Computed values

compound; symmetry; system; theory; remark; result
NbIrCo₂; P4/mmm, no. 123; Ni_Co, 1 of 16 replaced; optPBE-vdW; -; density of states within about 0.4 eV of the Fermi energy 0.864 states/eV per atom
Ca₂CuFeO₃Se (100); P4/nmm, no. 129; film thickness 9.5 Å; HSE06; -; largest atomic spin magnetic moment 4.048 μB
AuGaSe2; P42/m; neutral Se vacancy, 32-atom cell, from the pure elements; r²SCAN+D3(BJ); -; E_f 1.7 eV
PtAuAg₂ (112̄0); P6̄m2, no. 187; film thickness 5.6 Å; LDA; doubtful: it includes the strain energy of another functional's geometry; γ_surf 1.9 J m-2
HfMnO₄; P2/c, no. 13; F_O (next to 2 Hf and 1 Mn), 1 of 16 replaced; r²SCANh; not the ground state; "calculated widest DOS gap near the Fermi level E_F 1.914 eV; calculated ε(lowest unoccupied) − ε(highest occupied) 1.914 eV; total spin moment per cell 13 μB; largest atomic spin magnetic moment 3.720 μB"
RbAg2Cl3; Immm; (100) surface, 8.5 Å film; HSE06; -; γ_surf 0.2 J m-2
NiPo; P6₃/mmc, no. 194; -; LDA; -; "density of states within about 0.2 eV of the Fermi energy 0.585 states/eV per atom; Fermi-surface average of v_F 5.487 10⁵ m/s; Hill shear modulus 38.82 GPa; Young's modulus (Voigt–Reuss–Hill average) 103.8 GPa; elastic stiffness coefficient c11 156.5 GPa; elastic stiffness coefficient c12 82.52 GPa"
Ca2SnO4; Pbam; Ta substituting for Sn, 1 in 4; r2SCAN; -; "unit-cell parameter a 5.726 angstrom; b lattice parameter 9.700 angstrom; cell length c 3.298 angstrom; doped-site bond distance d_avg, averaged over the 6 nearest neighbours 2.025 angstrom; volume change per atom 0.502 %"